{"formula": "PdAgAu2", "sg": "P4/mmm", "xc": "r2SCAN", "unscreened Drude ħω_p [eV]": 7.04, "minimum principal-axis bare plasma energy ħω_p,min [eV]": 6.58, "lowest plasmon energy ħω_pl [eV]": 21.64, "−ε_1/ε_2 at 633 nm": 0.61, "total solar absorptance of an opaque surface [%]": 34, "light transmittance τ_v of a 10 nm layer [%]": 35}
{"formula": "SnAgMg6", "sg": "#123", "xc": "r2SCAN", "optical absorption per unit volume of a small spherical particle in water between 400 and 700 nm [μm²/μm³]": 10, "optical absorption per unit volume of a small spherical particle in water between 700 and 1350 nm [μm²/μm³]": 2.5}
{"formula": "ZnSc2B2", "sg": "#65", "xc": "r2SCAN", "incompressibility [GPa]": 119}
{"formula": "AuPt2Ca5", "sg": "#140", "xc": "r2SCAN", "mean Bader basin volume V_Bader of Ca [Å3]": 16.2, "mean Bader basin volume V_Bader of Pt [Å3]": 37.5, "mean Bader basin volume V_Bader of Au [Å3]": 53.7}
{"formula": "Ti3Ta2Co2", "sg": "C2/m", "xc": "r2SCAN", "Fermi-level density of states [per eV per atom]": 0.59}
{"formula": "Pd4Ca2As3", "sg": "#119", "xc": "r2SCAN", "absorptive part of the interband relative permittivity at 3 eV": 8.6, "absorptive part of the interband relative permittivity at 5 eV": 5.0}
{"formula": "AlMg4Ba2Ge3", "sg": "#115", "xc": "r2SCAN", "CIELAB lightness L*": 71, "CIE 1976 a* coordinate": -3, "colour coordinate b*": -7, "CIE 1976 a,b chroma": 7}
{"formula": "Tl2TeBr2Cl4", "sg": "#87", "xc": "r2SCAN+rVV10", "electron effective mass [m_0]": 0.78}